Computed values

When SrSnS2 (P21/c) is calculated with LDA (remark: doubtful), the effective mass of electrons is 0.31 m_0.
We ran PBE+D3(BJ) on SnSiSe4 (P2) (remark: doubtful) and found that its effective mass of electrons is 0.56 m_0.
We ran PBEsol on rhombohedral MgAs2TiS6 (R3) (remark: doubtful) and found that its effective mass of electrons is 1.63 m_0.
When monoclinic ordered Y3Al0.5Ga0.5N4 (C2/m) is calculated with LDA (remark: doubtful), the effective mass of electrons is 0.27 m_0.
When tetragonal ordered CuIn0.5Al0.5Se2 (I-4) (under uniaxial strain of +3% in the [100] direction, other dimensions fixed) is calculated with PBEsol (remark: doubtful: the gap is so narrow that the bands may be inverted), the effective mass of electrons is 0.05 m_0.
When wolframite-type ScNbO4 (P2/c) is calculated with PBEsol, the effective mass of electrons is 1.67 m_0.
When monoclinic ordered Hf0.5Zr0.5GeO4 (Cm) is calculated with r²SCAN, the effective mass of electrons is 0.61 m_0.
When trigonal ordered W0.5Mo0.5S1.5Se0.5 (P3m1) is calculated with r2SCAN+D3(BJ), the effective mass of electrons is 0.58 m_0.
When monoclinic KAu3S2 (C2/m) (under uniaxial strain of +2.25% in the [001] direction, other dimensions fixed) is calculated with PBE (remark: doubtful: it relaxed to a cell whose proportions differ from the given one's by over 8%), the effective mass of electrons is 0.37 m_0.
We ran PBEsol on MgLaLuO4 (I4mm) (at 4.5 GPa) and found that its effective mass of electrons is 0.53 m_0.
We ran WC on KNbO3 (P4mm) (-0.75% uniaxial strain along [110]) and found that its effective mass of electrons is 0.38 m_0.
When SbTeI (P21/c) is calculated with PBE+D3(BJ), the effective mass of electrons is 0.18 m_0.